First-principles data

| compound | symmetry | case | theory | remark | result |
|---|---|---|---|---|---|
| NH2 adsorbed on Mo(110) already carrying 5.3 Cl adatoms per square nanometre | - | in-plane cell area 1.12 nm² | RPBE//rev-vdW-DF2 | the same calculation in rev-vdW-DF2 missed its lab check on clean surfaces | ΔE_form (ref. NH3(g) and H2(g)) -0.32 eV; ΔΔE_ads vs. clean surface (positive = weaker binding) 0.42 eV |
| gas-phase dissociation Y(iPr-fmd) → Y + iPr-fmd | - | iPr-fmd: N,N'-diisopropylformamidinato | PBE0-D3(BJ)//ωB97X-D3(BJ) | not checked against measurements; an atom's spin-orbit lowering may be too small | BDE at 0 K 4.49 eV |
| (0001) face of beta-Si3N4 bearing 6.0 NH2 and 6.0 NH species per square nanometre | - | C atom (in C9H24HfN3; bonded to 3 H and C; one of 3 alike) of the adsorbed product of the step N-H* + Hf(NEtMe)4 → N-Hf(NEtMe)3* + HNEtMe, adsorption density 0.67 nm⁻² | HSE06 ΔSCF on r2SCAN+rVV10 geometries | its lab check passed, but had no case like this; the product may have lower forms | BE(C 1s) relative to E_vac of the surface prior to adsorption (single-line experimental calibration) 288.72 eV |
| a parallel bilayer of InSe sliding from AbbA BccB to AbbA CaaC stacking | - | at +4% biaxial strain, sites lettered from the bottom, anions in capitals | r2SCAN+rVV10 | not checked against measurements | interlayer shear strength 360 MPa; second-order 2D elastic constant C11 of a single sheet 46.3 N/m; second-order 2D elastic constant C12 of a single sheet 10.0 N/m |
| Ta(N(CH3)2)5 on Si-terminated TaSi2(10-12) | - | - | optB88-vdW//rev-vdW-DF2 | the same calculation in rev-vdW-DF2 missed its lab check | adsorption energy ΔE_ads (exothermic negative) -1.19 eV; ΔE_form (ref. Ta(s), CH4(g), NH3(g), H2(g)) 6.84 eV |
| amorphous SiO2 surface bearing 1.4 free OH groups per square nanometer | - | etch step (*O)3Si(OH) + HCl(g) → (*O)3SiCl + H2O(g) (HCl replacing OH), Si site with initial Si-O bond lengths of 1.62, 1.64, 1.64 and 1.66 Å, cleavage of the 1.62 Å bond, 1.45 nm² surface cell | HSE06-D3(BJ)//r2SCAN+rVV10 | one patch of a glass that a learned potential made; one site of one small amorphous model; the surface is metastable, as it has a lower form | theoretical band gap of the thin slab before the reaction step, including surface states 6.90 eV; highest occupied level of the slab relative to the vacuum level before reaction -8.95 eV; E_LUMO (slab, before reaction, vs. vacuum) -2.05 eV |
| N on O's site in amorphous In-Zn oxide (In:Zn = 5:1) | - | charge -1, as a nitride ion, with N bonded to In at 2.06 Å, In at 2.10 Å, In at 2.12 Å, In at 2.18 Å | r2SCAN | a learned potential made the glass | ω_max of the defect (harmonic, host fixed) 710 cm⁻¹; Bader charge q_Bader of that N -1.51 e |
| cubic IrAl | Pm-3m | isolated 1.06 nm thick (110) slab, 5 atomic planes, ordered array of 7.9 O adatoms per nm² on the upper surface, at 300 K, current flow in the [001] direction, resolved by projecting onto atom-centered spheres | r2SCAN | - | proportion of the total ballistic conductance G_bal in the oxygen adlayer 4.7 %; relative contribution of atomic layer 1 from the top (aluminum and iridium) to the ballistic conductance 26.1 %; relative contribution of atomic layer 2 from the top (aluminum and iridium) to the ballistic conductance 18.2 %; relative contribution of atomic layer 3 from the top (aluminum and iridium) to the ballistic conductance 11.7 %; relative contribution of atomic layer 4 from the top (aluminum and iridium) to the ballistic conductance 15.7 %; relative contribution of atomic layer 5 from the top (aluminum and iridium) to the ballistic conductance 23.6 % |
| adsorbed SiH4 on Ge(111):H with every surface Ge site bearing one H | - | adsorbed as the whole molecule, 0.80 per square nanometre | HSE06-D3//r2SCAN+rVV10 | not checked against measurements | adsorbate binding energy Eb (more negative = stronger binding) -0.23 eV |
| N2H4(ad) → NH2NH(ad) + H(ad) on EtCp/Ru(0001) (EtCp precoverage 1.9 × 10¹⁴ cm⁻²) | - | in-plane cell area 1.59 nm² | harmonic transition-state theory on RPBE//rev-vdW-DF2 | the reactant is unbound in this method, so this means little | lg(k_fwd/s⁻¹) at 200 °C 5.0; lg(k_fwd/s⁻¹) at 300 °C 6.5; lg(k_fwd/s⁻¹) at 400 °C 7.5 |
| polar dissociation of an isolated ZnClBr molecule to ZnCl⁺ and Br⁻ by electron impact | - | - | CCSD(T)//ωB97X-D3(BJ) | not checked against measurements | 0 K thermochemical threshold energy 9.54 eV |
| amorphous InGaZnO_x (In/Ga/Zn molar ratio 1/3/2) | - | O atom (bonded to 1 In, 2 Ga and 1 Zn; 3.67 Å from the defect) at an O vacancy (charge +2; the missing O was bonded to 2 In, 1 Ga and 1 Zn; nearest metals In at 2.1 Å, Ga at 2.2 Å, Zn at 2.5 Å, Zn at 3.6 Å and In at 3.6 Å) | HSE06 on r2SCAN geometries | such values missed their lab check; a learned potential made the glass | ¹⁷O QCC (C_Q) 2.69 MHz |
| Cl loss from MoO2Cl2* to give MoO2Cl* and Cl* on the Si-terminated (112) facet of tetragonal-phase MoSi2 already carrying 12.1 O adatoms per nm² | - | in-plane cell area 1.24 nm² | RPBE//rev-vdW-DF2 | this method puts whole depositions too far uphill; the surface itself rearranges; an adsorbed state may be short-lived; it may split as it lands; the layer rearranges into a higher form than its reference, and a lower one may exist; the layer has a lower arrangement that the search missed; may include a further rebuilding of the surface | reaction energy at infinite separation of the adsorbed species 1.36 eV |
| self-localized holes in the peroxide configuration (q = +2) in an amorphous In-Ga-O network with 3 In to every 1 Ga | - | on atoms at most a few Å from an O site at the VB maximum, starting bond distances to Ga/In/In = 1.90/2.13/2.18 Å | r2SCAN | a learned potential made the glass; not checked against measurements, and a related check on crystals missed; one site in one model; includes a lasting rearrangement of the glass | (0/2+) CTL below the CBM 1.06 eV; (0/2+) CTL above the VBM 0.26 eV |
| orthorhombic NbNiSi | Pnma | r2SCAN-relaxed structure, b < a < c | r2SCAN + SOC | - | specific Sharvin conductance, (111) plane 0.387 ×10¹⁵ S/m² |
| NiAl | Pm-3m | Ti on Al's site at the antiphase boundary on (110), with a shift of 1/2[1-11], after sliding sideways from the ideal structure | r2SCAN | not checked against measurements | ΔE_seg (site adjacent to the fault plane, nearest position, negative = segregation favored) -0.112 eV |
| SiCl3CH3* → CH3* + SiCl3* on Si-terminated PtSi(011) (b < a < c) | - | - | RPBE//rev-vdW-DF2 | not checked against measurements | reaction energy at infinite separation of the adsorbed species -1.11 eV |
| heavily In-doped Si3Ge (P-4m2) with 1.56% substitution on the Ge sublattice (1.9×10²⁰ cm⁻³) | - | ordered alloy, neutral dopants in a periodic supercell, undoped r2SCAN lattice parameters | r2SCAN | the same calculation in HSE06 missed its lab check | spin-orbit-induced change in the Drude effective mass of the dopant-free host with the same number of holes in rigid bands 13 % |
| Ge dangling bond (backed by two Si and one Ge) with added H near the interface of SiO2 on relaxed Si0.5Ge0.5(001) | - | in the Si0.5Ge0.5, 0.9 Å away from interface 1 | r2SCAN | one site in one model; this method missed its lab check | Ge–H bond length in charge state 0 1.535 Å; ωe of the Ge-H stretch, charge state 0 2069 cm⁻¹; anharmonic ν̃(Ge–H) stretch, charge state 0 2000 cm⁻¹; harmonic Ge–²H stretching frequency, charge state 0 1473 cm⁻¹; anharmonic fundamental Ge–²H stretch wavenumber, charge state 0 1438 cm⁻¹ |
| ZrBi2 | Pnnm | r2SCAN structure, axes c < a < b | HSE06 | without dispersion, so weakly bound layers or chains may lie too far apart | mean Fermi velocity vF 4.24 ×10⁵ m/s |
| the gas-phase addition OsO4 + NH3 → OsO2(NH2O)(OH) | - | - | ωB97M-V//ωB97X-D3(BJ) | not checked against measurements | ΔH of reaction at 298 K 48.2 kJ mol⁻¹; free enthalpy of reaction ΔrG at 100 °C and 1 bar 93.5 kJ mol⁻¹; free enthalpy of reaction ΔrG at 200 °C and 1 bar 105.7 kJ mol⁻¹; free enthalpy of reaction ΔrG at 300 °C and 1 bar 117.7 kJ mol⁻¹; free enthalpy of reaction ΔrG at 400 °C and 1 bar 129.5 kJ mol⁻¹ |
| Al–ligand bond cleavage in Al(N(CH3)2)2* yielding Al(N(CH3)2)* and N(CH3)2* on the Al/Sc-terminated Al3Sc(111) slab | - | - | r2SCAN+rVV10//rev-vdW-DF2 | the same calculation in rev-vdW-DF2 missed its lab check | barrier height from the adsorbed reactant to the transition state 0.77 eV |
| CH3NC(CH3)NC adsorbed on Ni(111) | - | - | optB88-vdW//rev-vdW-DF2 | the same calculation in rev-vdW-DF2 missed its lab check | ΔEf (vs. CH4(g), NH3(g), H2(g)) 4.04 eV |
| polar dissociation of an isolated MoCl5 molecule to MoCl4⁺ and Cl⁻ by electron impact | - | - | r2SCAN-D4//ωB97X-D3(BJ) | not checked against measurements | 0 K thermochemical threshold energy 7.12 eV |